compound; symmetry; system; theory; result
VBrCl; Cm, #8; [100] axis strained uniaxially by +0.5%; PBE+D3(BJ); "largest spin moment on one atom 2.330 μB; energy relative to the unstrained cell 0.090 meV/atom; uniaxial stress, positive in tension 0.258 GPa"
Mn2FeNi; P4/mmm; -2.25% biaxial strain in the (100) plane; MACE-MPA-0 (machine-learned potential); "energy relative to the unstrained cell 3.063 meV/atom; mean in-plane stress, positive in tension -1.592 GPa"